DFT results

silicon carbodiimide nitride (Aea2), Be replacing Si by HSE → d_min(Be–N), q = +1 1.66 Å, distance of the Be atom from the lattice site, charge +1 0.06 Å, d_min(Be–N), q = 0 1.67 Å, distance of the Be atom from the lattice site, charge 0 0.10 Å, d_min(Be–N), q = -1 1.69 Å, distance of the Be atom from the lattice site, charge -1 0.13 Å